Computed values

CoAlCl6 in C2/c by optB88-vdW (remark: doubtful) -> me* 3.70 m_0
HgO in P3221, -0.75% biaxial strain in the (10-10) plane by r²SCAN+D4 -> me* 1.78 m_0
ZrMo2O8 in C2/m, +1.6% uniaxial strain along [001] by r2SCAN -> me* 1.01 m_0
MgHfPb2O6 in F-43m by PBEsol -> me* 0.38 m_0
Li4HF3 in Pm-3m, uniaxial strain ∥ [111]: -0.75% by HLE17 (remark: doubtful: the differences between the cells may be largely numerical noise or rounding) -> me* 1.10 m_0
Tl2Cu2STe in Amm2 by MGGAC -> me* 0.25 m_0
Mg3CdPbSeTe4 in Cm by GAM -> me* 0.44 m_0
Na2NiO2 in Immm by r2SCAN -> me* 1.33 m_0
SrCaSn2O6 in P4/mmm by PBEsol -> me* 0.21 m_0
Sn2N2BrI in Pmm2 by r²SCAN+D3(BJ) -> me* 0.19 m_0
InCu7O4 in C2/m by rSCAN -> me* 0.21 m_0
RbIBr2 in R-3m, uniaxial strain ∥ [0001]: +1.2% by GLLB-SC -> me* 1.00 m_0